| compound | symmetry | case | method | remark | mean electron effective mass [m_e] |
|---|---|---|---|---|---|
| monoclinic C₆Cl₂N₂S₄ | #14 | +1.2% biaxial strain in the (001) plane | DFT (LDA) | doubtful | 1.85 |
| cubic Zr₃TiO₈ | #215 | at 7.5 GPa | DFT (r2SCAN) | doubtful | 1.99 |